When pilsenite (Bi4Te3) (start: HSE06) is calculated with G0W0@HSE06 with spin-orbit coupling, the margin of the class by G0W0 is 0.10 eV.